## Ga₂Be₂Li₃F₁₃ in P3
r2SCAN results
ΔEf: -3.12 eV per atom

## MgLiF₃ in Im-3
r2SCAN results
ΔEf: -3.50 eV per atom

## Co₄NaCsAs₄ in P4/mmm
r2SCAN results
ΔEf: -0.34 eV per atom

## NiMgTl₂Cl₆ in P-3m1
r2SCAN+rVV10 results
ΔEf: -1.50 eV per atom

## UPuCl8 in I-4
r2SCAN+U results
ΔEf: -2.08 eV per atom

## Ge2V3O10 in P42/mnm
r2SCAN+U results
ΔEf: -2.24 eV per atom

## NpCrO₆ in P4₂/m
r2SCAN+U results
ΔEf: -2.32 eV per atom

## Na2NiCl6 in Fm-3m
PBE results
ΔEf: -1.01 eV per atom

## AuAgPS₃ in C2
r2SCAN+D4 results
ΔEf: -0.22 eV per atom

## U₂MnO₆ in Immm
r2SCAN+rVV10 results
ΔEf: -3.18 eV per atom

## Hg₄Sc₃C in Immm
r2SCAN results
ΔEf: -0.42 eV per atom

## Zn₂ScLiSi₂ in P-3m1
PBE results
ΔEf: -0.36 eV per atom

## ZnPd₂Sr in R-3m
r2SCAN results
ΔEf: -0.66 eV per atom

## KAlMo2O8 in P-3m1
HSE06 results
ΔEf: -2.28 eV per atom

## Li2CuN in P63/mmc
r2SCAN+rVV10 results
ΔEf: -0.34 eV per atom

## Bi₂Tl in P6₃/mmc
r2SCAN results
ΔEf: 0.08 eV per atom